Simulation summary

| crystal | space group | system | method | formation energy E_f [eV] |
|---|---|---|---|---|
| Ca2Ir2InSn3 | Cm | point defect V_Ca[0] (next to 3 In, 3 Ir and 7 Sn), supercell size: 32 atoms, reference: pure elements | PET-OMat-S (machine-learned potential) | 2.5 |